DFT results

Formula, Space group, System, Method, Remark, Result
mercury(II) molybdate (HgMoO4), "C2/c, monoclinic", "+2.4% uniaxial strain along [100], other dimensions held", PBEsol, -, εs 13.7
MgZnO2, P4/mmm, -, PBEsol on HSE06 bands with spin–orbit coupling, doubtful, directionally averaged electron mobility at 300 K 318.4 cm² V⁻¹ s⁻¹; electron mobility perpendicular to the c axis at 300 K 319.0 cm² V⁻¹ s⁻¹; electron mobility along the c axis at 300 K 317.1 cm² V⁻¹ s⁻¹
Sn2ZrSe6, R-3, -, rVV10, -, lowest zone-centre optic mode frequency (negative when imaginary) -26.33 1/cm
TaAu, "Cmme, orthorhombic", -, HSE06, -, cell volume per atom 17.6 Å³/atom
Ag3BiSe4, I-42m, -, PET-OMAD-S (machine-learned potential), -, C44 15.00 GPa; Poisson's ratio from the Hill-averaged bulk and shear moduli 0.412; longitudinal wave velocity of the polycrystalline aggregate 3.177 km/s; S-wave velocity of the polycrystalline material 1.227 km/s; θD^el 137.6 K
Cu3Si2, C2/m, -, PBEsol, -, average of the 12 shortest interatomic distances from the Si site 2.620 angstrom
BeHgZn2S4, "I-42m, tetragonal", -, HSE06, -, lattice parameter a 5.445 angstrom; lattice parameter c 10.54 angstrom; ρ 4.979 g/cc; mean nearest-neighbor separation 2.230 angstrom
Sr4Au4BiSb3, "P-43m, cubic", -, LDA, -, cell volume per atom 27.6 Å³/atom
CdNiC2O6, R-3, -2% biaxial strain in the (0001) plane, SevenNet-0 (machine-learned potential), without LO-TO splitting, ω_max(Γ) 1358 1/cm
V2Nb4C3, "P-3m1, trigonal", -, LDA (VWN), -, calculated bandgap 0.00 eV
PbAs2Te4, R-3m, on the lattice of GeAs2Te4, r2SCAN+rVV10, -, lowest zone-centre optic mode frequency (negative when imaginary) 40.81 1/cm
SrBi2O4, C2/m, -, TASK, -, calculated min. direct gap 3.355 eV